DFT results

According to HSE06 (partly with r²SCAN force constants) + T-matrix and Boltzmann transport, a substitutional P impurity at the Mg site (P(Mg)) in magnesium monoxide (N_defect = 1e20 cm^-3, charge state +1, free-carrier scattering omitted) (remark: the same calculation in r2SCAN missed its lab check on dopants that give free carriers; the defect's scattering is probably a little low) has an average rate of phonon scattering by defects at 2 THz from bond-stiffness changes alone of 0.91 ns⁻¹, an average rate of phonon scattering by defects at 3 THz from bond-stiffness changes alone of 4.6 ns⁻¹, an average rate of phonon scattering by defects at 4 THz from bond-stiffness changes alone of 14 ns⁻¹, an average rate of phonon scattering by defects at 6 THz from bond-stiffness changes alone of 120 ns⁻¹, an average rate of phonon scattering by defects at 8 THz from bond-stiffness changes alone of 150 ns⁻¹ and an average rate of phonon scattering by defects at 12 THz from bond-stiffness changes alone of 190 ns⁻¹.

At the hybrid DFT (HSE06) level, a substitutional Sn impurity at the Si site (Sn(Si)) in beta-trisilicon tetranitride (most stable geometry for each charge state) (remark: not checked against measurements) shows a hydrostatic strain-induced shift in formation energy for charge state q = 0 at ΔV/V = -1.5% of 280 meV, a hydrostatic strain-induced shift in formation energy for charge state q = 0 at ΔV/V = +1.5% of -273 meV, a strain-induced shift in formation energy under -2% in-plane biaxial strain on (001), charge state q = 0 of 543 meV, a strain-induced shift in formation energy under +2% in-plane biaxial strain on (001), charge state q = 0 of -539 meV, a change in defect formation energy at -1% strain under uniaxial stress along [100] for charge state 0, most favorable orientation of 56 meV and a change in defect formation energy at +1% strain under uniaxial stress along [100] for charge state 0, most favorable orientation of -100 meV.

At the ωB97M-V//ωB97X-D3(BJ) level, the unimolecular decomposition SiF2Br⁻ → Br⁻ + SiF2 in vacuum (remark: not checked against measurements) shows a dissociation energy D_0 of 1.34 eV.

According to ωB97M-V//ωB97X-D3(BJ), the gas-phase dissociation AlCl(OMe)⁺ → AlCl + OCH3⁺ (rearranged) (remark: not checked against measurements) has a dissociation energy D_0 of 2.54 eV.

At the BEEF-vdW + harmonic transition-state theory on rescaled rev-vdW-DF2 geometries and vibrations level, outward diffusion of O at the ferromagnetic Ni(111) surface (2.1 O atoms/nm², from its most stable site 2.15 to 4.3 Å deep to that up to 2.15 Å deep) shows a decadic logarithm of the 200 °C rate coefficient in s⁻¹ of 0.4, a decadic logarithm of the 300 °C rate coefficient in s⁻¹ of 2.6 and a decadic logarithm of the 400 °C rate coefficient in s⁻¹ of 4.1.

According to binary-encounter-Bethe (BEB) theory on Hartree-Fock orbitals with an ωB97M-V threshold, gaseous GeMeF3 (name: trifluoro(methyl)germane) (remark: not checked against measurements) has a peak electron-impact total ionization cross section (TICS) of 7.64 Å² and an electron kinetic energy at the ionisation cross-section peak (E_peak) of 104 eV.

At the rev-vdW-DF2 level, the bond scission of adsorbed CH3C(O)CHC(CH2)O that gives CH2C(O)CHC(CH2)O* and H* on ruthenium (10-11) (remark: not checked against measurements) shows a reaction energy at infinite separation of the adsorbed species of -0.51 eV.

According to PBE0-D3(BJ)//ωB97X-D3(BJ), the gas-phase proton-transfer reaction NiCl2 + CH3OH → Ni(CH3O)Cl + HCl (remark: the same calculation in ωB97M-V missed its lab check on transition metals' reaction enthalpies) has an enthalpy change from reactants to products at 298 K of 53.9 kJ mol⁻¹.

According to r²SCAN+rVV10, the reaction Si-O + H2O → Si-OH + H-O of one molecule with one Si-O bond in non-crystalline HfSiO4 (initial state with the molecule next to one representative site: d(Si–O) = 1.62 Å, ∠Si–O–Si = 133°, attacked Si neighbors 4 O, leaving O neighbors 2 Si) (remark: a learned potential made the glass) has a Si(attacked)–O(leaving) distance of 1.64 angstrom, a distance of the molecule's oxygen atom from the attacked silicon atom of 3.54 angstrom, an interatomic distance between the reacting molecule's O and the migrating H of 0.97 angstrom and a r(leaving O···transferred H) of 1.88 angstrom.

At the r²SCAN+rVV10 level, P42/nmc Hf0.5Zr0.5O2 containing 6.25 cation% Gd, 3.12 cation% Ce and compensating vacancies on 1.56% of O sites (zero stress, one Zr15Hf14Gd2CeO63 special quasirandom structure (SQS)) (remark: this method missed its lab check) shows a mean static relative permittivity at constant strain of 44.4, a lowest principal clamped static permittivity ε^S of 22.4, a median principal value of the static relative permittivity tensor, constant strain of 44.9 and a largest principal static dielectric constant at fixed strain of 65.9.

At the binary-encounter-Bethe (BEB) theory on Hartree-Fock orbitals with an ωB97M-V threshold level, gaseous NiCl2(OMe2) (name: dichloro(dimethyl ether)nickel) (remark: not checked against measurements; Hartree-Fock's electronic state may differ from DFT's) shows an electron-impact total ionization cross section (TICS) at 100 eV of 15.2 Å², an electron-impact total ionization cross section (TICS) at 200 eV of 12.5 Å², an electron-impact total ionization cross section (TICS) at 500 eV of 7.68 Å² and an electron-impact total ionization cross section (TICS) at 1000 eV of 4.77 Å².

According to HSE06 on r²SCAN geometries, an O atom (bonded to 1 In and 3 Zn; 3.95 Å from the defect) at an O vacancy (charge 0; the missing O was bonded to 1 In, 1 Ga and 2 Zn; nearest metals Ga at 1.8 Å, Zn at 1.9 Å, Zn at 2.4 Å, In at 2.5 Å and In at 3.4 Å) in a-In–Ga–Zn–O with cation ratio In:Ga:Zn = 3:1:2 (remark: such values missed their lab check; a learned potential made the glass) has a ¹⁷O quadrupolar coupling constant C_Q of 2.37 MHz.